Computed values

Task: estimate the GLLB-SC result for Al1 B3 N4 (Cm).
Answer: CBM effective mass 0.51 m_e

Task: estimate the PBEsol result for Br3 F1 Na4 (Pm$\bar{3}$m).
Answer: mean electronic dielectric constant ε$_∞$ 2.667, polarization-averaged long-wavelength refractive index 1.633 and optical anisotropy Δn (n$_e$ − n$_o$) 0.000

Q: What does PBE give for w-boron nitride (P6$_3$mc)?
A: The Voigt–Reuss–Hill shear modulus is 382.6 GPa, the modulus of elasticity (Hill average) is 854.2 GPa, the relative energy vs. the sphalerite-type polymorph is 17.40 meV/atom, the ν (Hill average) is 0.116 and the Vickers hardness H$_V$ from an empirical formula is 57.77 GPa.
As measured, it has a Knoop hardness of 3400 kgf/mm² (wurtzite). As measured, BN (cubic, F-43m) has a shear modulus of 409 GPa and a Poisson's ratio of 0.12. As measured, BN (α, P63/mmc) has a Young's modulus of 84.83 GPa (ceramic, 298 K, hot-pressed, parallel to pressing direction).

Q: What does PET-OMAD-S (machine-learned potential) give for ordered BaMg$_2$Sb$_{0.5}$As$_{1.5}$ (Cm)?
A: The bulk modulus is 43 GPa.

Task: estimate the LDA result for YScGaN3 (P3m1) (on the lattice of YScInN3).
Answer: CBM effective mass 0.38 m_e

Task: estimate the SevenNet-0 (machine-learned potential) result for C1 Mo1 N1 Nb1 (P3m1).
Answer: wavenumber of the lowest-lying optical phonon at the Brillouin zone centre (negative if imaginary) 102.6 cm-1

Q: What does LDA give for scheelite-type SrMoO4 (I41/a)?
A: The CBM effective mass is 2.25 m_e.

Task: estimate the PBEsol result for Al3 N1 P2 (P3m1).
Answer: wavenumber of the lowest-lying optical phonon at the Brillouin zone centre (negative if imaginary) 86.78 cm-1